Task: estimate the PBEsol result for Ca_{In} in InAs (net charge -1 e).
Answer: Ca-As bond length (4 nearest As atoms) 2.77 Å